Simulation summary

With B2GP-PLYP-D3(BJ)//ωB97X-D3(BJ), we obtain for the gas-phase dissociative electron attachment e⁻ + SF5Br → SF5⁻ + Br (remark: not checked against measurements) an E_th (thermochemical, 0 K) of -2.27 eV.